Computed values

hcp Ca (P6₃/mmc, no. 194) (cell and coordinates from the r²SCAN meta-GGA) was studied in r2SCAN, where its specific Sharvin conductance, (0001) plane equals 0.488 ×10¹⁵ S/m², its specific Sharvin conductance, (101̄0) plane equals 0.424 ×10¹⁵ S/m², its specific Sharvin conductance, (112̄0) plane equals 0.429 ×10¹⁵ S/m² and its specific Sharvin conductance, (101̄1) plane equals 0.455 ×10¹⁵ S/m².
the reaction Ru(C2H5)Cp(CO)2* → Ru(C2H4)Cp(CO)2* + H* on Ru(0001) was studied in rev-vdW-DF2, where its breaking C-H bond distance at the TS equals 1.57 Å, its magnitude of the TS imaginary frequency with the slab atoms held fixed equals 975 cm⁻¹, its net Bader charge of the adsorbate at the transition state equals -0.93 e and its E_ZPE(TS) − E_ZPE(IS) equals -0.19 eV.